DFT results

Formula	Space group	Case	Functional	avg. 1NN radial relaxation around the defect (+ outward, − inward) [angstrom]	max. displacement of host atoms [angstrom]
trigonal Mo1 S1 Se7 W3	P3m1, trigonal	neutral selenium vacancy defect (site 7 of 7), supercell of 36 atoms	PBE+D3(BJ)	-0.077	0.087